First-principles data

| Crystal | Case | Method | Remark | Shortest Ga–C distance between the molecule and an inhibitor (Ga in the molecule, C in the inhibitor) [Å] | Vertical distance of the precursor's Ga above the undisturbed layer's highest heavy atom [Å] | net Bader charge of the adsorbed molecule [e] |
|---|---|---|---|---|---|---|
| amorphous Al2O3 with 7.2 OH per nm² | GaCl3 adsorbed on a full inhibitor layer of aniline (bound by aniline + OH* → C6H6N* + H2O; 4.5 per nm²), less one molecule per cell,, 1.11 nm² cell | r2SCAN+rVV10 | it binds more strongly between the inhibitors; one patch of a glass that a learned potential made; the slab has a lower form | 2.21 | -0.5 | -0.26 |